Compound, System, Theory, Remark, "O 1s BE (vs. E_vac of the adsorbate-free surface, one-point calibration to experiment) [eV]", O 1s CLS relative to the substrate component [eV]
α-cristobalite SiO2(101) with 4.9 single silanols per nm², "O atom (in C9H17N2O3Zr; bonded to C and O; accepting an H bond from O; one of 2 alike) of the adsorbed product of the step O-Zr(C5H5)(NMe2)2* + O3 → O-Zr(NMe2)2(C5H5O3)* (earlier: ZrCp(NMe2)3 binds at O-H and loses NMe2 as HNMe2), coverage 0.61 per nm²", HSE06 ΔSCF on r2SCAN+rVV10 geometries, "its lab check passed, but had no case like this; the product may have lower forms; less sure, as electrons probably drifted into a level that the hole pulls down", 539.60, 1.64
amorphous HfO2 with 6.7 OH per nm², "surface O atom (bonded to Hf, and to W of the adsorbate; 0.1 Å above the adsorbate-free surface's top heavy atom) beside reacted WCl6 (split into Cl5W (on Hf and O) and Cl (on Hf)), coverage 0.84 per nm²", HSE06 ΔSCF on r2SCAN+rVV10 geometries, "its lab check passed, but had no case like this; one small patch, and a learned potential made the glass; other products may be lower; less sure, as electrons probably drifted into a level that the hole pulls down", 536.44, 2.09